{"formula": "fluorinated monoclinic HfO2(001), with 7.6 bridging F per nm², then modified (O replaced by 2 F: 0.9 per nm²)", "case": "recoil ejection of HfF from the surface, kick along the outward normal to the group HfF as a whole with ligands that it shared with its neighbours, which has 5 Hf-O, 1 Hf-F and 1 F-Hf bonds to the surface and whose Hf lies 2.23 Å below the highest atom, 1.06 nm² cell at 0 K, one trajectory after a recoil of 27.05 eV, the departing fragment being the kicked atoms with any ligands that hung on them, less any that have broken away", "xc": "r2SCAN molecular dynamics", "magnetic moment within the departing fragment's atomic spheres (at 10.11 fs) [μB]": 0.00, "magnetic moment within the departing fragment's atomic spheres (at 21.42 fs) [μB]": 0.00, "magnetic moment within the departing fragment's atomic spheres (at 33.62 fs) [μB]": 0.00, "magnetic moment within the departing fragment's atomic spheres (at 45.36 fs) [μB]": 0.00, "magnetic moment within the departing fragment's atomic spheres (at 58.73 fs) [μB]": 0.00, "magnetic moment within the departing fragment's atomic spheres (at 72.89 fs) [μB]": 0.00}